| Crystal | Symmetry | System | Method | Remark | Result |
|---|---|---|---|---|---|
| BaMnP2Se8 (11-20) | P-3, #147 | 9.1 Å film | r2SCAN+rVV10 | doubtful: it includes the strain energy of another functional's geometry | surface energy σ 0.3 J m-2 |
| ScZrTaO6 | P42nm, #102 | - | SevenNet-l3i5 (machine-learned potential) | - | frequency of the lowest Γ-point optical mode (negative values denote imaginary frequencies) 64.73 cm⁻¹ |
| CaSn2Te3 (10-10) | P-3m1, #164 | 7.7 Å film | r²SCAN | - | conduction band minimum below the vacuum level 4.2 eV |
| BaCo2Si2 | - | slab model of the (101) surface, about 11 Å thick (on the ordered crystal's own axes), with As for the outermost Si | GGA-PBEsol | - | magnetization M 0.1 μ_B/atom |
| CaFePN (100) | P4/nmm, #129 | 7.3 Å film | GGA-PBEsol | - | nearest-neighbor distance averaged over all atoms 1.932 Å; extent of the slab's atomic coordinates along the surface normal 5.485 Å; minimum nearest-neighbour distance 1.611 Å |
| Ti2GaN | P63/mmc | Ag substituting for Ga, 1 in 8 | r2SCAN+SOC | - | DOS within ~0.4 eV of EF 0.425 states/eV per atom |
| Mg2CdZnO4 | Pm | Ag substituting for Cd (site 1 of 2), 1 in 4 | mTASK | - | calculated max. energy gap near EF 1.922 eV; calculated energy gap between occupied and unoccupied states 0.000 eV |
| Cd2ZnSe3 (11-20) | P3m1, #156 | 6.3 Å film | HSE06 | - | surface energy σ 0.3 J m-2 |
| Mg3CdZn3O7 | Cm, #8 | neutral vacancy on the O sublattice (V_O) (site 1 of 7), 28-atom cell | r²SCAN | - | average outward displacement of the defect's nearest neighbors -0.174 Å; displacement d_max of the most displaced host atom 0.474 Å |
| In3AlN3P (11-20) | P3m1, #156 | 8.9 Å film | vdW-DF2 | - | conduction band minimum below the vacuum level 4.6 eV |
| In2Al2AsSb3 | P1, #1 | - | vdW-DF2 | - | calculated energy gap between occupied and unoccupied states 0.000 eV |
| CsMg2Zn2As3 | Pmmm, #47 | neutral interstitial He (He_i), 32-atom cell, from the pure elements | HSE06 | doubtful: it includes the strain energy of another functional's geometry | ΔEf 0.7 eV |
| Ti2Pt9Ge | P4/mmm, #123 | neutral vacancy on the Ti sublattice (V_Ti), 24-atom cell | GGA-PBEsol | - | DOS within ~0.4 eV of EF 0.541 states/eV per atom |
| CsInBr3 (110) | Fm-3m, #225 | 12.1 Å film | PET-OMat-S (machine-learned potential) | - | surface energy σ 0.1 J m-2 |
| NbNiAl2 (110) | P4/mmm, #123 | 8.0 Å film | GGA-PBEsol | - | calculated Eg 0.0 eV |
| Y8BTe4S3 | R-3m, #166 | C dopant on a S site (C_S), 1 in 6 | LDA | - | DOS within ~0.4 eV of EF 0.341 states/eV per atom |
| Co3Ga | - | slab model of the (100) surface, about 7 Å thick, with In for the outermost Ga | HSE06 | doubtful: the cells may be in different spin or electronic states, so their differences needn't come from the stated change | E_vac − EF 4.2 eV |
| Na2Mn3Cl8 | R-3m, #166 | F dopant on a Cl site (F_Cl) (3-fold site), 1 in 16 | r²SCAN | - | total magnetic moment per cell 30 μB; maximum local spin moment 4.558 μB |
| Ag3Al | C2/m | (100) surface, 10.0 Å film | PBEsol+D3(BJ) | - | DOS within ~0.2 eV of EF 0.298 states/eV per atom |
| Ba2Mg4GaSn3 | P-4m2, #115 | neutral vacancy on the Mg sublattice (V_Mg) (site 3 of 3), 30-atom cell | SOGGA11 | - | DOS within ~0.4 eV of EF 0.427 states/eV per atom |
| ordered Ga0.4Al0.6 (10-11) | R-3m, #166 | 10.0 Å film | HSE06 | doubtful: it includes the strain energy of another functional's geometry | surface energy σ 0.7 J m-2 |
| TiPd2Zn3 | P4mm, #99 | - | r²SCAN | - | magnetization M 0.1 μ_B/atom |
| orthorhombic La2CoO4 | Cmce | neutral O vacancy (6-fold site), 28-atom cell | HSE06 | - | DOS within ~0.4 eV of EF 0.000 states/eV per atom; total magnetic moment per cell 10 μB; maximum local spin moment 2.617 μB |
| Sc7Te | Cmcm, #63 | S dopant on a Te site (S_Te), 1 in 4 | r²SCAN | - | substitution energy E_sub -1.0 eV |